Calculated properties

When Sc₂In₂Al₃N₇ (space group R3m) is calculated with r2SCAN+D3(BJ)-ATM, the hole conductivity effective mass (directional harmonic mean) is 0.646 m_0. When InGaS2 (space group Cm) is calculated with r2SCAN+rVV10, the hole conductivity effective mass (directional harmonic mean) is 0.445 m_0. When SrSnHgO2Cl2 (space group Cm) is calculated with DFT (PBEsol), the hole conductivity effective mass (directional harmonic mean) is 2.075 m_0, the shear modulus (VRH average) is 15.08 GPa, the polycrystalline Young's modulus (Hill) is 40.08 GPa, the Hill-averaged Poisson ratio is 0.329 and the v_L (polycrystal) is 3.193 km s⁻¹. We ran MS2 on YTeBr (space group P4/nmm) (remark: doubtful) and found that its hole conductivity effective mass (directional harmonic mean) is 0.416 m_0. When RbAuF₆ (space group R3̄) is calculated with DFT-LDA, the hole conductivity effective mass (directional harmonic mean) is 4.420 m_0. We ran DFT-LDA on NaCd₂AlS₄ (space group I4̄2m) and found that its hole conductivity effective mass (directional harmonic mean) is 0.790 m_0. We ran DFT (r2SCAN) on YCuSSe (space group Cmm2) and found that its hole conductivity effective mass (directional harmonic mean) is 1.010 m_0. We ran r2SCAN+D3(BJ)-ATM on caesium cyanide (space group Pmmn) (remark: doubtful) and found that its hole conductivity effective mass (directional harmonic mean) is 2.281 m_0.